[r2SCAN+rVV10] Na₂Hf(OH)₆ in #148: cohesive energy with spin-orbit coupling = 4.45 eV/atom